First-principles data

Crystal	Symmetry	Case	Method	Remark	Result
polar orthorhombic (Pca21) Hf0.5Zr0.5O2 with Al on 6.25% of the cation sites and H on 3.12% of the anion sites	-	stress-free, one quasi-random Hf15Zr15Al2O62H2 cell, single domain, axis 1 the long one and 3 along the polarization as counted from fluorite	hybrid DFT (HSE06)	not checked against measurements	elastic constant C44 87 GPa; elastic constant C55 68 GPa; elastic constant C66 109 GPa
an adlayer of CH3 on Al-terminated NiAl(100)	-	1.0 nm² cell	optB88-vdW//rev-vdW-DF2	not checked against measurements; a forced packing, past saturation	mean adsorption energy per adsorbate (negative if bound) (12.1 per nm²) -1.84 eV
zircon-type ZrSiO₄	-	La_Zr–Hᵢ pair, charge -1, spin 1/2, about C1 symmetry, nucleus: O with 1 Si at 1.60 Å and 2 Zr at 2.15 to 2.20 Å, 2.15 Å from the atom with the most spin	PBEsol on HSE06 geometries	this charge is never the stable one; the sign means little, as η is near 1	quadrupole coupling eQVzz/h of ¹⁷O -2.47 MHz
2H-AlN	-	Ge_Al–Ge_Al pair, charge -1, spin 1/2, about Cs symmetry, nucleus: N with 3 Al at 1.86 to 1.89 Å and 1 Ge at 2.03 Å, 4.34 Å from the atom with the most spin, mean of 2 alike	hybrid DFT (HSE06)	this charge is never the stable one	isotropic ¹⁴N hyperfine coupling a 18.9 MHz; axial ¹⁴N hyperfine coupling b (A∥ = a + 2b) 1.85 MHz; quadrupole coupling eQVzz/h of ¹⁴N 1.18 MHz; field-gradient asymmetry η 0.10; net spin on the atom (in its Voronoi cell) 0.041 electrons; net s spin on the atom (in its PAW sphere) 0.006 electrons
Ge on Hf's site near the interface of monoclinic HfO2(001) on amorphous SiO2	-	0.5 Å into the monoclinic HfO2 from interface 2, at a site bonded to 7 O	HISS	one site in one model; shallow levels aren't counted	stable charge with the Fermi level at the VBM of monoclinic HfO2 2 e; stable charge with the Fermi level at the CBM of monoclinic HfO2 -2 e
amorphous gallium-zinc oxide (2:1 Ga:Zn)	-	O atom (neighbours Ga at 1.80 Å (which has 4 O), Ga at 1.89 Å (3 O), Zn at 1.93 Å (4 O); 2.68 Å from the defect) at interstitial H (charge -1; as H on metal; nearest metals Ga at 1.6 Å, Ga at 3.3 Å, Ga at 3.4 Å, Ga at 3.5 Å and Ga at 3.5 Å)	HSE06 on r2SCAN geometries	such values missed their lab check; a learned potential made the glass; usually not the lowest form at this charge	quadrupole coupling C_Q of ¹⁷O 6.00 MHz; field-gradient asymmetry η 0.39
MoS₂	-	knocked-on molybdenum atom, 2H form, one trajectory with 42.8 eV transferred to an atom bound to 6 sulfur atoms, supercell of 150 atoms at 0 K on the r2SCAN+rVV10 lattice, initial momentum approx. 3° off [-1010] and 38° off the direction toward a bonded neighbour, its line passing 1.5 Å from the S site 1.9 Å further on	r2SCAN molecular dynamics	-	potential energy over the perfect crystal's (at 69.65 fs) 33.71 eV; potential energy over the perfect crystal's (at 102.13 fs) 29.59 eV; potential energy over the perfect crystal's (at 153.04 fs) 27.22 eV; potential energy over the perfect crystal's (at 228.46 fs) 26.37 eV; potential energy over the perfect crystal's (at 340.56 fs) 27.43 eV; potential energy over the perfect crystal's (at 512.82 fs) 24.41 eV
the aqueous cleavage of the Ti-N bond of Ti(OH)3-NHTi(OH)3 (a cluster model of the oxidised surface of a nitride of Ti) by oxalic acid	-	3 further explicit waters, etchant at 1 mol/L, a path on which the metal first binds the new group	r2SCAN-D4/SMD//B3LYP-D4	this method missed its lab check; includes the metal's uptake of water; the metal may hold too few waters; forms with a further bridge, which can be much lower, were left out	Gibbs energy of the reactant complex relative to the separated reactants (25 °C) -60.9 kJ/mol; Gibbs energy of the first transition state relative to the separated reactants (Ti-O forms, 25 °C) -39.2 kJ/mol; Gibbs energy of the first intermediate relative to the separated reactants (with the bond whole and a new group other than water on the metal, 25 °C) -65.4 kJ/mol; Gibbs energy of the second transition state relative to the separated reactants (Ti-O forms, 25 °C) -31.6 kJ/mol; Gibbs energy of the third transition state relative to the separated reactants (Ti-N breaks, 25 °C) -72.2 kJ/mol
amorphous indium-gallium oxide (1:2 In:Ga)	-	O atom (bonded to 1 In and 2 Ga; 3.97 Å from the defect) at an O vacancy with one H 2.3 Å away (charge -1; as H on metal; the missing O was bonded to 1 In and 3 Ga; the metals nearest to the vacant site are Ga at 1.6 Å, Ga at 1.7 Å, Ga at 2.3 Å, In at 2.7 Å and Ga at 3.3 Å)	HSE06 on r2SCAN geometries	such values missed their lab check; a learned potential made the glass; metals trap two of the electrons, and in HSE06 such forms are almost never as stable as charge +1	quadrupole coupling C_Q of ¹⁷O -5.60 MHz
a-In–Ga–Zn–O with cation ratio In:Ga:Zn = 1:3:2	-	O atom (bonded to 1 Ga and 2 Zn; 3.28 Å from the defect) at interstitial H (charge +1; as a hydroxyl; nearest metals Ga at 2.3 Å, Zn at 2.4 Å, Zn at 2.4 Å, Ga at 2.7 Å and Zn at 2.7 Å)	DFT (r2SCAN)	such values missed their lab check; a learned potential made the glass	quadrupole coupling C_Q of ¹⁷O 5.45 MHz; field-gradient asymmetry η 0.43
clean (100) facet of the cubic polymorph of TaN (distorted structure)	-	Si atom (bonded to 2 H and 2 I, and to N of the surface) of intact adsorbed SiH2I2, 0.65 nm⁻² coverage	PBEsol ΔSCF on r2SCAN+rVV10 geometries	its lab check passed, but had no case like this; the thin slab distorts; the surface is metastable, as it has a lower form; the slab is probably too thin, so it may be 0.4 eV off; at best metastable, as a reacted form is lower	core-level Si 2p3/2 binding energy (from the Fermi level, calibrated to one measured line) 101.67 eV
ZnO (P63mc) with Re on 2.78% of the Zn sites (1.2×10²¹ cm⁻³)	-	periodic array of neutral dopants, at the undoped r2SCAN lattice, site symmetry 1, no spin-orbit coupling	LAK on r2SCAN geometries	not checked against measurements; another form is close in energy, and other methods may prefer it	theoretical mean energy of the lowest majority-spin impurity band in the gap (above the valence band edge) 0.19 eV; theoretical bottom of the lowest majority-spin impurity band in the gap (above the valence band edge) 0.17 eV; theoretical top of the lowest majority-spin impurity band in the gap (above the valence band edge) 0.20 eV; filling of the lowest majority-spin impurity band in the gap 100 %; share on Re of the lowest majority-spin impurity band in the gap 59 %; share on Re's neighbors of the lowest majority-spin impurity band in the gap 19 %
a shorted capacitor of wurtzite Al0.67Sc0.33N (0001) between W(110) electrodes	-	8 cation planes thick, ordered alloy with zigzag chains of the rarer cation, bcc W strained to fit the film, abrupt single-domain model, with 1/3 N removed for each outermost cation at its top interface, polarized away from the top interface	RPBE on r2SCAN+rVV10 geometries	not checked against measurements	shift of the top interface's electron barrier from the stoichiometric interface's -0.01 eV
Si dangling bond (backed by three O) with added O near the interface of SiO2 on Si(110)	-	4.3 angstroms inside the SiO₂ (amorphous) from interface 2	HISS	one site in one model; shallow levels aren't counted; a lower structure may be missing	stable charge with the Fermi level at the VBM of Si 0.00 e; stable charge with the Fermi level at the CBM of Si -1 e
enolic hexafluoroacetylacetone on pristine titanium(0001)	-	0.84 intact molecules per nm²	r2SCAN+rVV10	the slab's magnetism is unchecked; the slab's magnetism is probably much exaggerated; at best metastable, as a reacted form is lower in r2SCAN+rVV10	shortest bond from adsorbate C to surface Ti 2.28 Å; shortest bond from adsorbate O to surface Ti 2.06 Å; largest change in C-O bond length on adsorption 0.214 Å; largest change in C-C bond length on adsorption 0.150 Å; largest change in O-H bond length on adsorption -0.033 Å
amorphous In₂O₃ (a-In₂O₃)	-	O atom (bonded to 3 In at 2.10 to 2.11 Å), defect-free, melt-quenched sample 5	LAK on r2SCAN geometries	such values missed their lab check; a learned potential made the glass	quadrupole coupling C_Q of ¹⁷O 4.24 MHz
amorphous In-Ga oxide (In:Ga = 2:1)	-	O atom (bonded to 2 In and 1 Ga; 3.46 Å from the defect) at interstitial H (charge -1; as H on metal; nearest metals Ga at 1.6 Å, In at 2.5 Å, In at 2.8 Å, In at 3.0 Å and Ga at 3.2 Å)	DFT (r2SCAN)	not checked against measurements; a learned potential made the glass; usually not the lowest form at this charge; without the cell's charged background, about 0.2 eV higher per unit of positive charge; with the core hole its sign may differ	initial-state O 1s binding-energy shift (relative to its element's mean in the defect-free film) -0.46 eV; initial-state O 1s binding-energy shift (relative to the same atom without the defect) -0.05 eV
BN	F-43m	interstitial H next to interstitial H, charge 0, C3v symmetry, local vibrational mode: the 2nd highest of 3, mainly a stretch of B-H	DFT (r2SCAN)	-	share of the mode's kinetic energy (on the defect's H nearest to B) 0.93; share of the mode's kinetic energy (on a B 1.09 Å from the defect's H) 0.06; angle of the motion from a ⟨111⟩ direction (for the defect's H nearest to B) 0 degrees
amorphous indium-gallium oxide (1:5 In:Ga)	-	Ga atom (bonded to 4 O; 3.45 Å from the defect) at interstitial H (charge -1; as H on metal; nearest metals Ga at 1.5 Å, In at 2.3 Å, Ga at 2.3 Å, Ga at 3.5 Å and Ga at 3.5 Å)	HSE06 on r2SCAN geometries	such values missed their lab check; a learned potential made the glass; usually not the lowest form at this charge; includes a lasting rearrangement of the glass	quadrupole coupling C_Q of ⁷¹Ga 30.3 MHz
HfF₄ (100)	-	reaction Hf(NH2)3* + F* + NH3(g) → Hf(NH2)4* + HF(g) at a top Hf atom (originally bonded to 6 F), cell area 1.52 nm²	HSE06-D3(BJ)//r2SCAN+rVV10	not checked against measurements	reaction energy of the ligand's uptake 1.12 eV
a-In–Ga–Zn–O with cation ratio In:Ga:Zn = 1:2:1	-	Zn atom (bonded to 4 O; 2.59 Å from the defect) at interstitial H (charge -1; as a hydroxyl; nearest metals Ga at 2.4 Å, Zn at 2.6 Å, In at 3.0 Å, Ga at 3.1 Å and Ga at 3.5 Å)	DFT (r2SCAN)	not checked against measurements; a learned potential made the glass; it may ionize in a larger cell; metals trap two of the electrons, and in HSE06 such forms are almost never as stable as charge +1; without the cell's charged background, about 0.2 eV higher per unit of positive charge; with the core hole its sign may differ	initial-state Zn 1s binding-energy shift (relative to its element's mean in the defect-free film) -0.07 eV; initial-state Zn 1s binding-energy shift (relative to the same atom without the defect) 0.16 eV
formation of Ru(C₆H₆)* and chd* from Ru(C₆H₆)(chd)* on the Ru(10-15) facet	-	chd: 1,3-cyclohexadiene	rev-vdW-DF2	this method missed its lab check; an adsorbate's ring lies on the surface, and has nearly left its metal; the barrier may be too low, as DFT didn't follow the whole path; DFT didn't follow the whole path	activation barrier from the adsorbed reactant 0.35 eV
TiBr₄ adsorbed on Al-terminated Al₃Ti(110) precovered with 7.1 Br per nm²	-	A = 1.4 nm²	optB88-vdW//rev-vdW-DF2	the same calculation in rev-vdW-DF2 missed its lab check on clean surfaces; the surface itself rearranges; the program warned about an electronic state; the layer has a lower arrangement that the search missed; may include a further rebuilding of the surface; it binds differently on the clean surface	change in adsorption energy from the clean surface (positive if weaker) 1.71 eV
initially bare α-quartz SiO2(0001), closed by siloxane bridges, then modified (added HF: 3.5 per nm²)	-	recoil ejection of SiF(OH) from the surface, kick along the outward normal to the group SiF(OH) as a whole, which has 2 Si-O bonds to the surface and whose Si lies 2.08 Å below the highest atom, 1.44 nm² cell at 0 K	PBEsol on r2SCAN geometries	not checked against measurements	frozen-atom removal energy (to take neutral SiF(OH) far away with every atom frozen) 11.05 eV
cubic WN	Pm-3m	migration of the vanadium interstitial	PBEsol on r2SCAN geometries	-	magnetic moment of V (in the lowest state) 0 μB
the aqueous equilibrium [Ir(H2O)6]³⁺ + C5H7O2⁻ ⇌ [Ir(C5H7O2)(H2O)4]²⁺ + 2 H2O	-	ligand, in any protonation state: acetylacetonate	PBE0-D3(BJ)/SMD//B3LYP-D4 with no outer waters	the same calculation in ωB97M-V/SMD missed its lab check; the method's mean absolute error on like measurements is 10.0 log units	log10 of the binding constant at 25 °C 30.2
cubic Sc2O3	Ia-3	N on O's site next to Zr on Sc's site, charge 0, C1 symmetry	RPBE at r2SCAN's lattice	-	bond length N-Zr (at the defect) 2.025 Å
amorphous InGaZnO₄ surface carrying 6.9 × 10¹⁴ OH/cm²	-	band of the antisymmetric Ga-O stretch of OH bonded to Ga and W (mixed with the skeletal bend at W bonded to four F and three O; symmetric W-O stretch of OH bonded to Ga and W; one mode per cell) at the reacting site after the step O-WF5* + H2O → O-WF4(OH)* + HF (earlier: WF6 binds at O-H and loses F as HF), simulation cell of 1.2 nm²	r2SCAN+rVV10	such values missed their lab check in r2SCAN+rVV10; one small patch, and a learned potential made the glass; the product may have lower forms	harmonic wavenumber 494 cm-1; harmonic wavenumber with D in place of H 472 cm-1
first intermediate in the aqueous cleavage of the Si-N bond of Si(OH)2F-NHSiH3 (a cluster model of silicon nitride) by HO2⁻ (keeping its O-O bond)	-	3 further explicit waters, etchant at 1 mol/L, associative path; at this point: adduct	B3LYP-D4/C-PCM	-	Si-N distance (bond to the leaving group) 1.736 Å
Si–Ge oxidation by H₂O₂(aq) in SiGe modeled as the SiH₂(GeH₃)-GeH₃ cluster	-	6 additional explicit water molecules, 1 M etchant, single-step oxidation, alternative to the lowest pathway found	r2SCAN-D4/SMD//B3LYP-D4	this method missed its lab check; a structure keeps a stray imaginary mode; ωB97M-V's barriers for Ge and SiGe are far above those from measured etch rates	Gibbs energy barrier at 25 °C (largest rise from the reactants or any minimum reached first) 87.1 kJ/mol
gaseous BrCN	-	name: cyanogen bromide	binary-encounter-Bethe (BEB) theory on G0W0 levels//ωB97X-D3(BJ)	this method missed its lab check	peak total electron-impact ionization cross section 6.84 Å²
bare Co(0001)	-	C atom (in C2H6In; bonded to 3 H and In; one of 2 alike) of the adsorbed product of the step InMe3 → InMe2* + Me*, coverage 1.19 per nm²	r2SCAN ΔSCF on r2SCAN+rVV10 geometries	not checked against measurements; the product may have lower forms	core-level C 1s binding-energy shift (relative to C bonded to 3 H and In in gaseous InMe3, after adding the adsorbate-free surface's work function) -1.38 eV; initial-state part of the C 1s shift (relative to C bonded to 3 H and In in gaseous InMe3, after adding the adsorbate-free surface's work function) 0.81 eV; final-state (screening) part of the C 1s shift (relative to C bonded to 3 H and In in gaseous InMe3, after adding the adsorbate-free surface's work function) -2.19 eV